Relaxed structures from a DFT study of the aqueous equilibrium [Ti(H2O)6]³⁺ + C2O4²⁻ ⇌ [Ti(C2O4)(H2O)4]⁺ + 2 H2O; ligand, in any protonation state: oxalate

They can include metastable forms and fragments. Learned potentials proposed many of the starting structures.

A dissolved species (2 C, 8 H, 8 O and 1 Ti atoms, charge +1, doublet), relaxed in B3LYP-D4 in a continuum of water:
19
pbc="F F F"
Ti 0.126 0.094 -0.206
O -1.74 -0.531 0.037
C -2.133 -0.973 1.193
O -3.251 -1.377 1.467
C -0.978 -0.934 2.248
O 0.113 -0.467 1.743
O -1.151 -1.315 3.399
O -0.258 2.094 0.192
O 2.147 0.666 -0.074
O -0.187 0.568 -2.219
O 0.886 -1.715 -0.884
H 1.643 -2.168 -0.475
H 2.865 0.017 0.016
H -0.247 -0.096 -2.926
H -0.614 2.721 -0.46
H 2.425 1.472 0.395
H -0.683 1.351 -2.513
H 0.209 2.61 0.871
H 0.826 -2.017 -1.805

A dissolved species (2 C, 10 H, 9 O and 1 Ti atoms, charge +1, doublet), relaxed in B3LYP-D4 in a continuum of water:
22
pbc="F F F"
Ti -0.142 0.02 0.086
O 2.483 -0.453 -3.066
C 1.897 -0.395 -1.991
O 0.689 0.011 -1.8
C 2.572 -0.825 -0.658
O 1.774 -0.689 0.344
O 3.726 -1.237 -0.617
O -1.975 0.455 1.193
O -1.558 1.02 -1.293
O 0.553 1.921 0.611
O -0.986 -1.843 -0.362
O 0.064 -0.674 2.176
H -2.739 0.859 0.753
H 0.908 -1.143 2.285
H -1.204 -2.499 0.32
H -1.156 1.037 -2.179
H 0.91 2.116 1.494
H -1.81 1.938 -1.1
H 0.155 2.739 0.272
H -1.918 0.854 2.076
H -1.621 -1.958 -1.089
H -0.622 -1.253 2.546

A dissolved species (2 C, 10 H, 9 O and 1 Ti atoms, charge +1, doublet), relaxed in B3LYP-D4 in a continuum of water:
22
pbc="F F F"
Ti -0.257 -0.732 0.426
O 2.542 1.373 -2.594
C 2.531 2.128 -1.507
O 3.168 3.152 -1.413
C 1.628 1.588 -0.359
O 1.047 0.488 -0.642
O 1.549 2.24 0.685
O -0.037 0.589 2.05
O -0.805 -1.57 -1.459
O 0.881 -2.062 0.941
O -1.91 -1.789 1.381
O -1.864 0.661 -0.138
H 1.957 0.6 -2.443
H -0.801 0.908 2.557
H 0.507 1.375 1.776
H -0.126 -1.673 -2.146
H -1.361 -2.366 -1.495
H 0.815 -3.026 0.994
H -1.801 -2.016 2.319
H -2.794 -1.393 1.305
H -2.345 1.144 0.553
H -2.525 0.382 -0.792

A dissolved species with 12 outer waters (2 C, 32 H, 20 O and 1 Ti atoms, charge +1, doublet), relaxed in B3LYP-D4 in a continuum of water:
55
pbc="F F F"
Ti -1.698 0.216 0.028
O -3.521 -0.173 0.728
C -3.705 -0.495 1.97
O -4.78 -0.745 2.496
C -2.367 -0.544 2.774
O -1.353 -0.211 2.061
O -2.357 -0.879 3.959
O -1.838 2.251 0.409
O 0.33 0.51 -0.181
O -2.212 0.643 -1.943
O -1.354 -1.722 -0.586
H -0.925 -2.438 -0.022
H 0.994 -0.245 -0.066
H -1.823 0.038 -2.621
H -1.7 2.848 -0.367
H 0.786 1.334 0.144
H -2.055 1.584 -2.217
H -1.33 2.575 1.201
H -1.092 -1.84 -1.527
O 3.705 -0.133 -1.868
H 4.252 0.626 -1.614
H 3.338 -0.478 -1.026
O 1.228 0.599 -2.867
H 2.157 0.351 -2.643
H 0.798 0.64 -1.987
O -0.029 -1.835 5.191
H -0.846 -1.43 4.817
H 0.322 -1.172 5.804
O 0.927 -1.71 2.591
H 0.198 -1.085 2.383
H 0.817 -1.855 3.558
O 0.861 3.307 -3.202
H 1.525 3.766 -2.666
H 1.093 2.348 -3.135
O -0.759 -1.275 -3.223
H 0.068 -0.742 -3.291
H -0.87 -1.733 -4.069
O 1.69 -3.667 -1.201
H 2.446 -4.259 -1.341
H 1.273 -3.572 -2.072
O 2.174 -1.307 0.16
H 2.01 -2.143 -0.335
H 2.002 -1.52 1.102
O -1.599 3.257 -2.091
H -0.696 3.36 -2.496
H -2.157 3.945 -2.485
O -0.205 -3.583 0.877
H 0.245 -3.032 1.561
H 0.5 -3.814 0.237
O -0.361 2.585 2.615
H -0.485 1.631 2.766
H 0.481 2.647 2.117
O 1.666 2.661 0.689
H 1.62 3.428 0.095
H 2.613 2.487 0.811

A dissolved species with 12 outer waters (2 C, 32 H, 20 O and 1 Ti atoms, charge +1, doublet), relaxed in B3LYP-D4 in a continuum of water:
55
pbc="F F F"
Ti -0.417 -0.42 1.01
O -2.25 -1.192 0.611
C -2.794 -2.021 1.443
O -3.879 -2.568 1.319
C -1.886 -2.272 2.693
O -0.777 -1.606 2.631
O -2.236 -3.016 3.597
O -1.22 1.262 1.988
O 1.478 0.207 1.653
O -0.252 0.798 -0.709
O 0.575 -1.842 -0.074
H 1.482 -2.17 0.199
H 2.027 0.543 0.896
H 0.698 0.919 -0.96
H -1.47 2.009 1.382
H 1.468 0.886 2.372
H -0.664 1.701 -0.594
H -0.638 1.627 2.699
H 0.548 -1.812 -1.072
O 2.48 0.936 -0.747
H 3.081 0.225 -1.089
H 2.94 1.775 -0.903
O 3.021 -2.654 0.528
H 3.302 -2.313 1.391
H 3.52 -2.119 -0.137
O 2.996 -2.576 -3.522
H 3.187 -2.281 -4.425
H 2.061 -2.307 -3.352
O 0.235 -0.595 5.042
H -0.08 -1.056 4.233
H 0.994 -1.114 5.348
O 0.773 1.72 3.762
H 0.646 0.953 4.381
H 1.105 2.462 4.288
O 4.063 -1.14 -1.501
H 3.766 -1.645 -2.305
H 5.015 -0.992 -1.608
O -4.005 2.185 -1.276
H -4.254 2.67 -2.078
H -3.653 1.321 -1.597
O 0.532 -1.678 -2.74
H -0.352 -1.989 -3.076
H 0.542 -0.723 -2.908
O -1.68 2.927 -0.049
H -2.551 2.793 -0.5
H -1.445 3.883 -0.121
O -1.977 -2.401 -3.447
H -2.386 -1.629 -2.986
H -2.208 -2.294 -4.382
O -2.74 -0.215 -1.929
H -2.795 -0.653 -1.05
H -1.845 0.171 -1.901
O -1.025 5.585 -0.25
H -0.825 5.995 0.606
H -0.23 5.74 -0.784

A dissolved species with 12 outer waters (2 C, 34 H, 21 O and 1 Ti atoms, charge +1, doublet), relaxed in B3LYP-D4 in a continuum of water:
58
pbc="F F F"
Ti 0.73 -0.166 -0.656
O 4.202 -1.18 -2.691
C 3.33 -0.814 -1.91
O 2.06 -0.781 -2.141
C 3.665 -0.323 -0.473
O 2.629 0.009 0.184
O 4.828 -0.274 -0.051
O -1.06 0.248 0.499
O -0.258 0.861 -2.204
O 1.06 1.934 -0.247
O -0.412 -1.836 -1.357
O 0.832 -1.625 0.932
H -1.73 0.803 0.068
H 1.238 -1.337 1.795
H -0.986 -2.312 -0.702
H -0.759 0.392 -2.93
H 1.464 2.162 0.627
H -0.734 1.684 -1.975
H 0.297 2.535 -0.398
H -0.861 0.686 1.369
H -0.903 -1.761 -2.19
H 0.01 -2.126 1.128
O -4.282 1.273 0.908
H -4.062 1.241 -0.055
H -3.976 0.423 1.261
O -1.563 -2.965 0.768
H -1.664 -3.946 0.858
H -2.374 -2.571 1.123
O 1.967 -0.885 3.261
H 2.785 -0.374 3.064
H 1.373 -0.245 3.683
O -1.73 -5.671 0.974
H -2.504 -6.05 0.528
H -1.802 -5.982 1.891
O -1.359 -0.458 -4.218
H -0.564 -1.019 -4.418
H -2.1 -1.072 -4.109
O 4.21 0.647 2.571
H 4.557 0.342 1.7
H 4.98 0.783 3.143
O -1.329 3.163 -0.991
H -1.718 3.252 -0.072
H -1.304 4.055 -1.368
O -2.361 3.2 1.481
H -1.684 2.731 2.015
H -3.079 2.533 1.363
O -0.432 1.581 2.748
H -0.556 1.211 3.635
H 0.511 1.867 2.691
O -3.541 1.503 -1.734
H -3.114 0.738 -2.149
H -2.813 2.146 -1.595
O 1.022 -1.725 -4.523
H 1.019 -2.693 -4.474
H 1.442 -1.427 -3.68
O 2.119 2.423 2.217
H 2.918 1.864 2.375
H 2.372 3.33 2.448

A dissolved species with 12 outer waters (2 C, 34 H, 21 O and 1 Ti atoms, charge +1, doublet), relaxed in B3LYP-D4 in a continuum of water:
58
pbc="F F F"
Ti 0.101 -0.075 -0.862
O 3.169 0.495 -3.578
C 2.441 0.295 -2.602
O 1.162 0.251 -2.61
C 3.022 0.059 -1.184
O 2.101 -0.136 -0.322
O 4.237 0.066 -0.965
O -1.95 -0.125 0.019
O -1.366 0.537 -2.42
O 0.153 1.926 -0.264
O -0.081 -2.067 -1.455
O 0.173 -0.912 1.229
H -2.326 0.794 0.127
H 1.02 -0.713 1.723
H -0.263 -2.728 -0.74
H -1.029 1.01 -3.238
H 0.601 2.12 0.619
H -2.141 1.046 -2.137
H -0.725 2.362 -0.219
H -1.824 -0.431 0.933
H -0.772 -2.217 -2.155
H 0.014 -1.879 1.257
O 1.624 1.005 -5.812
H 2.229 0.828 -5.05
H 2.071 1.683 -6.34
O 1.203 -0.5 5.254
H 0.314 -0.446 4.835
H 1.25 -1.392 5.632
O -2.467 2.442 0.469
H -2.239 2.536 1.429
H -3.265 2.969 0.315
O 2.2 -0.089 2.714
H 2.066 -0.309 3.663
H 3.147 -0.241 2.472
O -3.264 -2.558 -0.542
H -3.017 -1.626 -0.363
H -4.185 -2.646 -0.253
O -0.672 1.872 -4.611
H 0.15 1.567 -5.076
H -1.38 1.797 -5.269
O 4.755 -0.358 1.751
H 4.607 -0.236 0.782
H 5.148 -1.241 1.833
O -1.469 2.45 3.012
H -1.459 1.521 3.352
H -1.802 2.997 3.739
O 1.193 2.404 2.093
H 1.575 1.537 2.375
H 0.334 2.481 2.563
O -2.185 -2.115 -3.132
H -2.768 -2.355 -2.381
H -2.101 -1.142 -3.064
O -1.112 -0.171 3.717
H -1.887 -0.731 3.879
H -0.743 -0.48 2.862
O -0.915 -3.437 0.702
H -0.803 -4.383 0.877
H -1.849 -3.312 0.414
